DFT results

1. magnesium gold oxide (MgAu2O4) (space group I4_1/a): DFT (r2SCAN) (remark: has imaginary modes) high-frequency dielectric constant 6.78, index of refraction (n) 2.60, double refraction 0.323, sub-bandgap reflectance 0.198, electronic polarizability 13.0 Å³ per formula unit, largest ωLO among the polar modes 675 cm⁻¹